Calculated properties

Within binary-encounter-Bethe (BEB) theory on G0W0 levels//ωB97X-D3(BJ), gaseous SiF3O (name: trifluorosiloxy radical) (remark: this method missed its lab check) is found to have a maximum total electron ionization cross section σ_max of 6.80 Å².
Within binary-encounter-Bethe (BEB) theory on G0W0 levels//ωB97X-D3(BJ), gaseous iPrCp (name: isopropylcyclopentadienyl radical) (remark: this method missed its lab check) is found to have a maximum total electron ionization cross section σ_max of 20.8 Å².
Within binary-encounter-Bethe (BEB) theory on G0W0 levels//ωB97X-D3(BJ), gaseous RuF3Cl (name: chlorotrifluororuthenium) (remark: not checked against measurements; a ground state's spin is unsure) is found to have a maximum total electron ionization cross section σ_max of 11.2 Å² and an electron energy at the ionization cross section maximum of 98 eV.
gaseous PFBr2 (name: dibromofluorophosphine) was studied in binary-encounter-Bethe (BEB) theory on Hartree-Fock orbitals with an ωB97M-V threshold (remark: this method missed its lab check), where its maximum total electron ionization cross section σ_max equals 11.2 Å².
Within binary-encounter-Bethe (BEB) theory on G0W0 levels//ωB97X-D3(BJ), gaseous CrF2 (name: chromium difluoride) (remark: not checked against measurements) is found to have a maximum total electron ionization cross section σ_max of 6.32 Å² and an electron energy at the ionization cross section maximum of 110 eV.
Within binary-encounter-Bethe (BEB) theory on G0W0 levels//ωB97X-D3(BJ), gaseous ReO2(OMe) (name: methoxodioxorhenium) (remark: not checked against measurements) is found to have a maximum total electron ionization cross section σ_max of 12.5 Å² and an electron energy at the ionization cross section maximum of 86 eV.
Within binary-encounter-Bethe (BEB) theory on G0W0 levels//ωB97X-D3(BJ), gaseous AlCl2(dmae) (name: dichloro(2-dimethylaminoethoxo)aluminium) (remark: this method missed its lab check) is found to have a maximum total electron ionization cross section σ_max of 24.1 Å².
Within binary-encounter-Bethe (BEB) theory on G0W0 levels//ωB97X-D3(BJ), gaseous TeO(OH)2 (name: dihydroxooxotellurium) (remark: this method missed its lab check) is found to have a maximum total electron ionization cross section σ_max of 9.85 Å².
Within binary-encounter-Bethe (BEB) theory on Hartree-Fock orbitals with an ωB97M-V threshold, gaseous InH2(OEt) (name: ethoxodihydridoindium) (remark: this method missed its lab check) is found to have a maximum total electron ionization cross section σ_max of 11.7 Å².
gaseous IBr (name: iodine monobromide) was studied in binary-encounter-Bethe (BEB) theory on G0W0 levels//ωB97X-D3(BJ) (remark: this method missed its lab check), where its maximum total electron ionization cross section σ_max equals 9.73 Å².
Within binary-encounter-Bethe (BEB) theory on G0W0 levels//ωB97X-D3(BJ), gaseous POF2 (name: difluorooxophosphorus) (remark: this method missed its lab check) is found to have a maximum total electron ionization cross section σ_max of 6.26 Å².
Within binary-encounter-Bethe (BEB) theory on G0W0 levels//ωB97X-D3(BJ), gaseous TiF4(NCMe) (name: (acetonitrile)tetrafluorotitanium) (remark: not checked against measurements) is found to have a maximum total electron ionization cross section σ_max of 14.0 Å² and an electron energy at the ionization cross section maximum of 102 eV.
Within binary-encounter-Bethe (BEB) theory on G0W0 levels//ωB97X-D3(BJ), gaseous RuBr2(CO)2 (name: dibromodicarbonylruthenium) (remark: not checked against measurements) is found to have a maximum total electron ionization cross section σ_max of 19.6 Å² and an electron energy at the ionization cross section maximum of 72 eV.
Within binary-encounter-Bethe (BEB) theory on G0W0 levels//ωB97X-D3(BJ), gaseous Rh(EtCp)(CO)2 (name: dicarbonyl(ethylcyclopentadienyl)rhodium) (remark: not checked against measurements) is found to have a maximum total electron ionization cross section σ_max of 29.9 Å² and an electron energy at the ionization cross section maximum of 78 eV.
Within binary-encounter-Bethe (BEB) theory on Hartree-Fock orbitals with an ωB97M-V threshold, gaseous ZnEt(OEt) (name: ethoxo(ethyl)zinc) (remark: this method missed its lab check) is found to have a maximum total electron ionization cross section σ_max of 15.2 Å².
Within binary-encounter-Bethe (BEB) theory on G0W0 levels//ωB97X-D3(BJ), gaseous TiMe3 (name: trimethyltitanium) (remark: not checked against measurements) is found to have a maximum total electron ionization cross section σ_max of 14.9 Å² and an electron energy at the ionization cross section maximum of 70 eV.
Within binary-encounter-Bethe (BEB) theory on Hartree-Fock orbitals with an ωB97M-V threshold, gaseous GeBrI (name: bromoiodogermylene) (remark: this method missed its lab check) is found to have a maximum total electron ionization cross section σ_max of 13.0 Å².
Within binary-encounter-Bethe (BEB) theory on G0W0 levels//ωB97X-D3(BJ), gaseous In(MeCp)Me2 (name: dimethyl(methylcyclopentadienyl)indium) (remark: this method missed its lab check) is found to have a maximum total electron ionization cross section σ_max of 27.0 Å².
Within binary-encounter-Bethe (BEB) theory on Hartree-Fock orbitals with an ωB97M-V threshold, gaseous PEt3 (name: triethylphosphine) (remark: this method missed its lab check) is found to have a maximum total electron ionization cross section σ_max of 20.2 Å².
gaseous Al(CF3)Cl (name: chloro(trifluoromethyl)aluminium) was studied in binary-encounter-Bethe (BEB) theory on G0W0 levels//ωB97X-D3(BJ) (remark: this method missed its lab check), where its maximum total electron ionization cross section σ_max equals 11.0 Å².
gaseous TaH2Cl (name: chlorodihydridotantalum) was studied in binary-encounter-Bethe (BEB) theory on G0W0 levels//ωB97X-D3(BJ) (remark: not checked against measurements), where its maximum total electron ionization cross section σ_max equals 10.1 Å² and its electron energy at the ionization cross section maximum equals 62 eV.
gaseous AlCl3(SMe2) (name: trichloro(dimethyl sulfide)aluminium) was studied in binary-encounter-Bethe (BEB) theory on Hartree-Fock orbitals with an ωB97M-V threshold (remark: this method missed its lab check), where its maximum total electron ionization cross section σ_max equals 20.3 Å².
Within binary-encounter-Bethe (BEB) theory on Hartree-Fock orbitals with an ωB97M-V threshold, gaseous Te(NH2)(NEt2) (name: amido(diethylamido)tellurium) (remark: this method missed its lab check) is found to have a maximum total electron ionization cross section σ_max of 20.1 Å².
Within binary-encounter-Bethe (BEB) theory on G0W0 levels//ωB97X-D3(BJ), gaseous InF2I (name: difluoroiodoindium) (remark: this method missed its lab check) is found to have a maximum total electron ionization cross section σ_max of 10.8 Å².